First-principles data

TiI4/Si(100)-(2×1)-Cl (one Cl bonded to each dimer atom), associative (non-dissociative) adsorption at 0.85 nm⁻² by r2SCAN+rVV10 (remark: at best metastable, as a reacted form is lower in r2SCAN+rVV10) → shortest nonbonded distance from adsorbate I to surface Cl 3.81 Å, largest change in I-Ti bond length on adsorption 0.008 Å